Crystal  Symmetry  System  Method  Result
Sr2PtTiO6  I4/m, #87  (1 0 0)-oriented surface  DFT-r2SCAN  surface formation energy 1.40 J/m2
Ba8IrO2  C2/m, #12  -  DFT-r2SCAN  crystal density 4.00 g/cm3; formation energy with respect to competing phases 30 meV atom⁻¹; cohesive energy per atom 3.73 eV atom⁻¹; DOS(E_F) 0.53 per eV per atom